First-principles data

Zr$_4$CoP (P4/mcc), double counting: fixed, kelvin: 600; PBEsol+DMFT at 600 K with a fixed double counting, paramagnetic; paramagnetic DMFT band gap 0.0 eV; effective mass enhancement from dynamical mean-field theory 1.0; Sommerfeld constant per formula unit calculated within DMFT 13.5 mJ/(mol K²); maximum single-axis long-lived local moment of the paramagnetic phase from DMFT 0.1 μB; maximum DMFT instantaneous local moment √⟨m_z²⟩ 1.45 μB
stannous tungstate (SnWO$_4$) (Cc); r²SCAN; ΔE$_f$ -1.99 eV/atom [experiment: SnWO4 (phase not stated): formation enthalpy -1163 kJ/mol (298 K)]